{"formula": "3C-SiC", "sg": "F-43m, cubic", "case": "Zn at the Si position (ZnSi), spin magnetic moments of 1 and 0 μB in charge states -1 and -2, respectively", "xc": "DD-r2SCAN", "mass-weighted structural difference ΔQ = (Σ m_i ΔR_i²)^½ between charge states -1 and -2 [amu^½ Å]": 1.06, "maximum atomic displacement between charge states -1 and -2 [Å]": 0.10}
{"formula": "Si", "case": "Sb–F defect pair (Sb_Si–F_i), spin magnetic moments of 0 and 1 μB in charge states +2 and +1, respectively", "xc": "HISS", "remark": "one charge is never the lowest (negative U); the pair isn't bound at some charges", "mass-weighted structural difference ΔQ = (Σ m_i ΔR_i²)^½ between charge states +2 and +1 [amu^½ Å]": 1.89, "maximum atomic displacement between charge states +2 and +1 [Å]": 0.26}
{"formula": "oxygen at an interstitial site near the junction of monoclinic-phase HfO2(001) and amorphous SiO2", "case": "2.1 Å into the monoclinic HfO2 from interface 1, bonded to 1 O at charge +2, bonded to 1 Hf + 2 Si at charge -2", "xc": "hybrid DFT (HSE06)", "remark": "one site in one model; includes a wider rearrangement of the stack; the defect moves or rebonds away from this site; not converged with the cell's size; this method missed its lab check; includes rebonding", "mass-weighted atomic displacement on charge capture or emission, ΔQ (0/-2) [amu^½ Å]": 29.5}
{"formula": "ZnO", "case": "Pt at the Zn position (PtZn), spin magnetic moments of 2 and 1 μB in charge states +2 and +1, respectively", "xc": "DD-r2SCAN", "remark": "the spin is unsure", "mass-weighted structural difference ΔQ = (Σ m_i ΔR_i²)^½ between charge states +2 and +1 [amu^½ Å]": 5.17, "maximum atomic displacement between charge states +2 and +1 [Å]": 0.26}
{"formula": "baddeleyite (ZrO2)", "case": "C at an interstitial site (C_i), total magnetic moment 0 μB for q = +4 and 1 μB for q = +3, metastable configuration at q = +3", "xc": "hybrid DFT (HSE06)", "remark": "one charge is never the lowest (negative U)", "mass-weighted structural difference ΔQ = (Σ m_i ΔR_i²)^½ between charge states +4 and +3 [amu^½ Å]": 2.41, "maximum atomic displacement between charge states +4 and +3 [Å]": 0.28}
{"formula": "β-Si3N4", "case": "Ti–H defect pair (Ti_Si–H_i), spin magnetic moments of 0 and 1 μB in charge states -1 and -2, respectively", "xc": "HISS", "mass-weighted structural difference ΔQ = (Σ m_i ΔR_i²)^½ between charge states -1 and -2 [amu^½ Å]": 1.11, "maximum atomic displacement between charge states -1 and -2 [Å]": 0.10}
{"formula": "GaN", "case": "P–Ga defect pair (P_N–Ga_i), total magnetic moment 0 μB for q = +3 and 1 μB for q = +2, metastable configuration at q = +2", "xc": "DFT (r2SCAN)", "remark": "one charge is never the lowest (negative U)", "mass-weighted structural difference ΔQ = (Σ m_i ΔR_i²)^½ between charge states +3 and +2 [amu^½ Å]": 1.86, "maximum atomic displacement between charge states +3 and +2 [Å]": 0.16}
{"formula": "A-La2O3", "case": "Sb at the La position (SbLa), total magnetic moment 1 μB for q = -1 and 0 μB for q = -2, metastable configuration at q = -1", "xc": "HISS", "remark": "one charge is never the lowest (negative U)", "mass-weighted structural difference ΔQ = (Σ m_i ΔR_i²)^½ between charge states -1 and -2 [amu^½ Å]": 3.73, "maximum atomic displacement between charge states -1 and -2 [Å]": 0.22}
{"formula": "monoclinic HfO2", "case": "vacancy–H defect pair (V_O–H_i), O site in a shell of 3 Hf, mean radius 2.08 Å, charge states +3 and +2 with net moments of 0 μB and 1 μB respectively", "xc": "DFT (r2SCAN)", "remark": "one charge is never the lowest (negative U); the pair isn't bound at some charges", "mass-weighted structural difference ΔQ = (Σ m_i ΔR_i²)^½ between charge states +3 and +2 [amu^½ Å]": 3.64, "maximum atomic displacement between charge states +3 and +2 [Å]": 0.22}
{"formula": "BN", "sg": "F-43m, cubic", "case": "B vacancy (VB), spin magnetic moments of 2 and 1 μB in charge states -1 and -2, respectively", "xc": "DD-r2SCAN", "mass-weighted structural difference ΔQ = (Σ m_i ΔR_i²)^½ between charge states -1 and -2 [amu^½ Å]": 0.83, "maximum atomic displacement between charge states -1 and -2 [Å]": 0.07}
{"formula": "AlN", "case": "Re at the Al position (ReAl), total magnetic moment 0 μB for q = 0 and 1 μB for q = -1, metastable configuration at q = -1", "xc": "DD-r2SCAN", "mass-weighted structural difference ΔQ = (Σ m_i ΔR_i²)^½ between charge states 0 and -1 [amu^½ Å]": 1.37, "maximum atomic displacement between charge states 0 and -1 [Å]": 0.13}
{"formula": "interstitial H near the pseudomorphic Al0.25Ga0.75As/GaAs(001) interface", "case": "0.1 Å from interface 1 toward the GaAs bulk, bonded to 1 As and 1 Ga when q = +1, to 1 Ga when q = -1", "xc": "hybrid DFT (HSE06)", "remark": "one site in one model; a metastable level; this method missed its lab check; includes rebonding", "mass-weighted atomic displacement on charge capture or emission, ΔQ (0/-1) [amu^½ Å]": 9.9}
{"formula": "InGaZnO4", "sg": "P2/m, monoclinic", "case": "Li–Sn defect pair (LiZn–SnIn), cations ordered, In site, first shell of 6 O with mean distance 2.19 Å, m_tot = 1 μB at q = +1 and 0 μB at q = 0, metastable (not lowest-energy) state at q = +1", "xc": "HISS", "remark": "the pair isn't bound at some charges", "mass-weighted structural difference ΔQ = (Σ m_i ΔR_i²)^½ between charge states +1 and 0 [amu^½ Å]": 3.01, "maximum atomic displacement between charge states +1 and 0 [Å]": 0.16}
{"formula": "tetragonal rutile stannic oxide", "case": "substitutional Re on the Sn site, N↑ − N↓ equivalent to 1 μB at q = +2 and 2 μB at q = +1", "xc": "hybrid DFT (HSE06)", "mass-weighted structural difference ΔQ = (Σ m_i ΔR_i²)^½ between charge states +2 and +1 [amu^½ Å]": 1.42, "maximum atomic displacement between charge states +2 and +1 [Å]": 0.08}
{"formula": "Zn_Al defect near the interface between amorphous Al2O3 and the amorphous InGaZnO4 beneath it", "case": "0.4 Å deep in the a-Al2O3 layer measured from interface 2, bonded to 4 O", "xc": "hybrid DFT (HSE06)", "remark": "one site in one model; a metastable level; involves a charge at which the stack's own anions bond to each other; not converged with the cell's size; this method missed its lab check; includes rebonding", "mass-weighted atomic displacement on charge capture or emission, ΔQ (+1/0) [amu^½ Å]": 3.6}
{"formula": "C", "sg": "Fd-3m, cubic", "case": "C interstitial (C_i), spin magnetic moments of 0 and 1 μB in charge states 0 and -1, respectively", "xc": "hybrid DFT (HSE06)", "remark": "the spin is unsure; may be a broken-symmetry spin state", "mass-weighted structural difference ΔQ = (Σ m_i ΔR_i²)^½ between charge states 0 and -1 [amu^½ Å]": 0.45, "maximum atomic displacement between charge states 0 and -1 [Å]": 0.04}
{"formula": "InP", "case": "Mn at the In position (MnIn), spin magnetic moments of 4 and 5 μB in charge states 0 and -1, respectively", "xc": "HISS", "mass-weighted structural difference ΔQ = (Σ m_i ΔR_i²)^½ between charge states 0 and -1 [amu^½ Å]": 1.25, "maximum atomic displacement between charge states 0 and -1 [Å]": 0.05}
{"formula": "GaP", "case": "Hf at the Ga position (HfGa), spin magnetic moments of 1 and 2 μB in charge states 0 and -1, respectively", "xc": "HISS", "mass-weighted structural difference ΔQ = (Σ m_i ΔR_i²)^½ between charge states 0 and -1 [amu^½ Å]": 0.97, "maximum atomic displacement between charge states 0 and -1 [Å]": 0.03}
{"formula": "interstitial H near the interface of Al2O3 on In0.5Ga0.5As(110)", "case": "0.1 Å into the amorphous Al2O3 from interface 2, the lower (110) face of In0.5Ga0.5As against Al2O3, bonded to 1 As at charge +1, bonded to 1 As at charge -1", "xc": "hybrid DFT (HSE06)", "remark": "one site in one model; not converged with the cell's size; this method missed its lab check; includes rebonding", "mass-weighted atomic displacement on charge capture or emission, ΔQ (+1/-1) [amu^½ Å]": 21.4}
{"formula": "Ge", "case": "B–N defect pair (BGe–NGe), spin magnetic moments of 2 and 1 μB in charge states -2 and -3, respectively", "xc": "hybrid DFT (HSE06)", "remark": "one charge is never the lowest (negative U); the spin is unsure; it has rearranged away from the named sites; the pair isn't bound at some charges", "mass-weighted structural difference ΔQ = (Σ m_i ΔR_i²)^½ between charge states -2 and -3 [amu^½ Å]": 2.84, "maximum atomic displacement between charge states -2 and -3 [Å]": 0.36}
{"formula": "hexagonal GeO2", "case": "Al at the Ge position (AlGe), spin magnetic moments of 1 and 0 μB in charge states 0 and -1, respectively", "xc": "DD-r2SCAN", "mass-weighted structural difference ΔQ = (Σ m_i ΔR_i²)^½ between charge states 0 and -1 [amu^½ Å]": 2.76, "maximum atomic displacement between charge states 0 and -1 [Å]": 0.19}
{"formula": "α-quartz SiO2", "sg": "P3221", "case": "Al on Si's site next to a vacancy of O, net spin 0 μB at charge +1 and 1 μB at charge 0, in a metastable form at charge 0", "xc": "hybrid DFT (HSE06)", "remark": "one charge is never the lowest (negative U)", "mass-weighted structural difference ΔQ = (Σ m_i ΔR_i²)^½ between charge states +1 and 0 [amu^½ Å]": 4.02, "maximum atomic displacement between charge states +1 and 0 [Å]": 0.65}
{"formula": "HfZrO4", "sg": "Pc", "case": "N on O's site, on the O site with 2 Hf + 2 Zr neighbours at a mean 2.19 Å, net spin 1 μB at charge 0 and 0 μB at charge -1, in a metastable form at charge 0", "xc": "DFT (r2SCAN)", "remark": "one charge is never the lowest (negative U)", "mass-weighted structural difference ΔQ = (Σ m_i ΔR_i²)^½ between charge states 0 and -1 [amu^½ Å]": 2.86, "maximum atomic displacement between charge states 0 and -1 [Å]": 0.12}